Task: estimate the r2SCAN result for MgIn6Ga8 in R-3.
Answer: imaginary part of the interband dielectric function at 0.5 eV 251, imaginary part of the interband dielectric function at 0.75 eV 125, imaginary part of the interband dielectric function at 1 eV 86, imaginary part of the interband dielectric function at 1.25 eV 70, imaginary part of the interband dielectric function at 1.5 eV 53 and imaginary part of the interband dielectric function at 2 eV 26

Task: estimate the r2SCAN result for IrLi4O6Ru in C2, no. 5.
Answer: valence-band separation Ev1 − Ev2 within the VBM spin channel 0.06 eV

Task: estimate the r2SCAN result for HfLa2N2Se2 in I4/mmm, no. 139.
Answer: computed band-gap energy 1.19 eV

Task: estimate the r2SCAN result for AgCeNaS3 in P2_1/m, no. 11.
Answer: energy above the hull (EAH) 25 meV per atom, E_coh per atom 4.22 eV per atom and mass per unit volume 4.24 g cm⁻³

Q: What does r2SCAN give for Al3Ca in R-3m, no. 166?
A: The average Bader charge of Ca is 1.29 e and the average Bader charge of Al is -0.43 e.

Q: What does r2SCAN+U give for CrO6P2 in C2/c, no. 15?
A: The ⟨V_Bader⟩(Cr) is 10.8 Å³, the ⟨V_Bader⟩(P) is 2.9 Å³ and the ⟨V_Bader⟩(O) is 16.0 Å³.

Task: estimate the r2SCAN result for La2PdSn6 in Amm2.
Answer: density of states at the Fermi level with spin-orbit coupling 0.28 per eV per atom

Task: estimate the r2SCAN+rVV10 result for C7H3AgN2O6 in P21/c.
Answer: energy above the hull (EAH) 531 meV per atom, E_coh per atom 5.02 eV per atom and mass per unit volume 2.70 g cm⁻³